Fe4Co3Ni (Cmmm) (-0.75% uniaxial strain along [010]) was studied in PBEsol, where its density of states N(E) averaged over approximately EF ± 0.2 eV equals 0.988 states/eV per atom, its spin polarisation near the Fermi level equals -69.40 % and its maximum site-projected spin moment equals 2.811 μ_B.
Within LDA, tetragonal PtRhAl₂ (#123) (under 12 GPa pressure) is found to have a density of states N(E) averaged over approximately EF ± 0.2 eV of 0.389 states/eV per atom.